{"compound": "In1 P1 S1 Zn1", "space_group": "R3m, #160", "method": "PET-MAD-S 1.6 (machine-learned potential)", "C44 [GPa]": 27.33, "Poisson's ratio (Voigt–Reuss–Hill average)": 0.300, "longitudinal acoustic velocity (polycrystalline average) [km/s]": 4.913, "speed of sound (shear waves, polycrystal) [km/s]": 2.627, "θ_D from elastic constants [K]": 307.6}